We ran r2SCAN+rVV10 on a shorted capacitor of wurtzite Al0.67Sc0.33N (0001) between Pt(111) electrodes (8 cation planes thick, ordered alloy with zigzag chains of the rarer cation, fcc Pt strained to fit the film, single domain, with 1/3 F added for each outermost cation at its top interface, polarized toward the top interface, at the interface that the polarization points toward) (remark: not checked against measurements; the film reconstructed here) and found that its areal density of contacts from the film's N to the electrode's Pt is 10.9 per nm², its shortest length of contacts from the film's N to the electrode's Pt is 2.07 Å, its mean length of contacts from the film's N to the electrode's Pt is 2.08 Å, its areal density of contacts from the film's Al to the electrode's Pt is 10.9 per nm², its shortest length of contacts from the film's Al to the electrode's Pt is 2.48 Å and its mean length of contacts from the film's Al to the electrode's Pt is 2.50 Å.
When a wurtzite-phase AlN(0001) layer between two platinum (111) contacts held at the same potential (8 cation planes thick, fcc Pt strained to fit the film, abrupt single-domain model, with 2/3 N added for each outermost cation at its top interface, polarized toward the top interface, at the interface that the polarization points away from) is calculated with r2SCAN+rVV10 (remark: not checked against measurements; an electrode reconstructed), the areal density of contacts from the film's N to the electrode's Pt is 12.0 per nm², the shortest length of contacts from the film's N to the electrode's Pt is 2.15 Å, the mean length of contacts from the film's N to the electrode's Pt is 2.17 Å, the areal density of contacts from the film's Al to the electrode's Pt is 28.0 per nm², the shortest length of contacts from the film's Al to the electrode's Pt is 2.76 Å and the mean length of contacts from the film's Al to the electrode's Pt is 3.00 Å.